Calculated properties

| Formula | Space group | Functional | Remark | Energy of mixing from Sr6S5Se and Sr6Te5Se in the C2/m structure [meV/atom] |
|---|---|---|---|---|
| S3SeSr6Te2 | C2 | optB88-vdW | doubtful: it includes the strain energy of another functional's geometry | 38.51 |